Within RPBE//r²SCAN+rVV10, the reaction O-Fe(iPr-amd)* + H2O → O-Fe(OH)* + HiPr-amd (co-reactant's ligand exchange; following O-H* + Fe(iPr-amd)2 → O-Fe(iPr-amd)* + HiPr-amd; the grafted Fe is bonded to one O and one OH of the surface; iPr-amd = N,N'-diisopropylacetamidinato) on α-cristobalite SiO₂(101) with 4.9 single Si-OH groups per nm² (surface supercell of 1.63 nm²) (remark: not checked against measurements) is found to have an adsorption energy before reaction (negative if bound) of -0.41 eV, a reaction energy (from the separated reactants to the separated products) of -0.25 eV, a reaction energy (from the separated reactants to the separated products, at the best site found) of -0.50 eV, a reaction energy (from the separated reactants to the adsorbed products, before desorption) of -0.76 eV and a desorption energy of the gaseous product of 0.50 eV.